Crystal	Space group	Method	Remark	Result
La2TiVO6	P2_1/c, #14	r2SCAN+SOC	-	magnetocrystalline anisotropy energy per unit volume 0.0068 MJ/m³; magneto-crystalline anisotropy energy E_MCA 0.0052 meV per magnetic atom
Pbam Bi2Al4O9(010) on P4/nmm BiOF(001)	-	r2SCAN+rVV10 with HSE06 band edges	this method missed its lab check	conduction band step from BiOF to Bi2Al4O9 0.85 eV
Sr3Ru2O9	P-1	DFT-r2SCAN	-	m*_DOS (electrons) 4.2 m0; N_c at 300 K 2.2e+20 cm^-3; energy offset of the next same-spin conduction band 0.04 eV; ΔE from CBM to opposite-spin CBM 0.19 eV; hole effective mass 7.4 m0; hole DOS mass m_dh 4.7 m0
Sc5Nb2C5	C2/m, #12	DFT-r2SCAN	-	net spin moment 0.0 Bohr magnetons per atom